Calculated properties

When CsI6RbTe (space group F-43m) (uniaxial strain ∥ [001]: +4.5%, transverse dimensions constant) is calculated with LDA, the conduction-band effective mass is 0.22 m₀.
We ran PBE on CdO6Si2Zn (space group R3) (uniaxial [1-100] strain of +1%) and found that its conduction-band effective mass is 0.32 m₀.
When zinc-blende AlP is calculated with PBEsol, the conduction-band effective mass is 0.32 m₀.
When Mg2GeO4 (space group P-3m1) (-1.6% uniaxial strain along [11-20]) is calculated with r²SCAN+D3(BJ), the conduction-band effective mass is 0.40 m₀.
We ran PBE on N8SiTi5 (space group I-4) (uniaxial [100] strain of +1%) and found that its conduction-band effective mass is 1.30 m₀.
When AlNbO6Pb2 (space group Pmm2) (constrained to the ScPb2NbO6 lattice) is calculated with mBJ (remark: doubtful), the conduction-band effective mass is 1.61 m₀.
We ran PBEsol on AlGaO3 (space group R32) and found that its conduction-band effective mass is 0.31 m₀.
We ran GLLB-SC on GeSi (space group C2/m) (-1.5% (100) biaxial strain) and found that its conduction-band effective mass is 0.29 m₀.